Simulation summary

- Ba4ZnAu in P4/mmm: HSE06 density of states within about 0.4 eV of the Fermi level 1.168 states/eV per atom, highest zone-centre vibration of the computed cell 97.73 cm⁻¹
- RbAgTe in P-6m2, no. 187: GGA-PBEsol (remark: without LO-TO splitting) top optical phonon 144 cm-1
- Zr3MoAu2 in P4/mmm, no. 123: LDA computed band gap 0.00 eV
- AuI in P-3m1: r²SCAN+D3(BJ) computed band gap 0.62 eV
- stannite Cu2MnSnSe4, +1% biaxial strain in the (001) plane: HSE06 volume 24.3 Å³/atom
- ordered EuAg3Al0.5Ga1.5 in P-6m2, no. 187: GGA-PBEsol density 8.387 g/cm³, mean distance to the nearest neighbour 2.771 Å, lattice constant a 5.655 Å, lattice constant c 8.487 Å, mean distance from the Eu site to its 18 nearest neighbours 3.445 Å
- Cu3Sn4 in C2/m, no. 12, +2.25% shear strain between [100] and [010]: LDA density of states within about 0.2 eV of the Fermi level 0.336 states/eV per atom, energy relative to the unstrained cell 1.182 meV/atom, shear stress 0.859 GPa
- Ti2RhZn in Fm-3m, no. 225: GGA-PBEsol elastic constant C44 37.39 GPa, Poisson's ratio (Hill average) 0.415, longitudinal speed of sound in a polycrystal 5.230 km/s, transverse speed of sound in a polycrystal 1.997 km/s, elastic Debye temperature 274.9 K
- TaW2Mo in Pm: HSE06 density of states within about 0.2 eV of the Fermi level 0.304 states/eV per atom, mean Fermi velocity 7.900 10⁵ m/s
- ordered Mg0.25Zn0.75Se0.25S0.25Te0.5 in Pm, no. 6: MACE-MPA-0 (machine-learned potential) (remark: without LO-TO splitting) top optical phonon 295 cm-1
- Fr2CsAuF6 in Fm-3m: r²SCAN energy of formation -2.17 eV/atom
- SrAu2CuGe in Imm2, no. 44: HSE06 density of states within about 0.2 eV of the Fermi level 0.333 states/eV per atom
- Pt3Te2Se4 in Cm, no. 8: BEEF-vdW computed band gap 0.00 eV
- RbLuRuH6 in F-43m, no. 216: vdW-DF2 energy of formation -0.36 eV/atom
- Sn2HgO2Cl2 in C2/m, no. 12: r²SCAN+rVV10 energy of formation -1.11 eV/atom
- ordered Mo1.5W1.5Pt in C2, no. 5: LDA density of states within about 0.4 eV of the Fermi level 0.809 states/eV per atom
- AlTaSe4 in P2/c: GGA-PBEsol density of states within about 0.4 eV of the Fermi level 0.262 states/eV per atom, shear modulus (Hill average) 37.00 GPa, Young's modulus (Hill average) 93.77 GPa, Poisson's ratio (Hill average) 0.267, longitudinal speed of sound in a polycrystal 4.166 km/s, transverse speed of sound in a polycrystal 2.348 km/s
- Ta4V3 in P6/mmm, no. 191: HSE06 density of states within about 0.2 eV of the Fermi level 0.677 states/eV per atom
- MgNb2B6 in P6/mmm, no. 191: HSE06 (remark: without LO-TO splitting) top optical phonon 895 cm-1
- ZrFe4Au in F-43m, no. 216, -0.5% biaxial strain in the (001) plane: GGA-PBEsol net moment 1.24 μB/atom
- KInH2 in Cmcm: MACE-MPA-0 (machine-learned potential) volume 22.5 Å³/atom
- NbNi2Zn3 in P4/mmm, no. 123: GGA-PBEsol bulk modulus 167 GPa
- RbSc2Cl7 in Cmmm, no. 65: GGA-PBEsol volume 25.7 Å³/atom
- Zr3VIn2C2 in P3m1, no. 156: PET-MAD-S 1.6 (machine-learned potential) shear modulus (Hill average) 73.95 GPa, Young's modulus (Hill average) 179.0 GPa, elastic constant C11 218.0 GPa, elastic constant C12 53.72 GPa, elastic constant C13 51.75 GPa, elastic constant C33 180.0 GPa